Calculations on the recoil ejection of OH from the surface of hydroxylated monoclinic HfO2(-111), with 2.3 terminal OH and 2.3 bridging OH per nm² (entire OH fragment knocked perpendicularly away from the surface, initially held by 1 O–Hf bond with its O atom 0.57 Å lower than the highest atom, lateral cell area 1.31 nm², 0 K) with r2SCAN yield a length of its O-Hf bond to the surface (before the kick) of 2.03 Å, a O-H bond length within the group (before the kick) of 0.96 Å, a total Bader charge of the group (before the kick) of -0.67 e, a Bader charge of the kicked O (before the kick) of -1.29 e and a mean Bader charge of the Hf bonded to it (before the kick) of 2.63 e.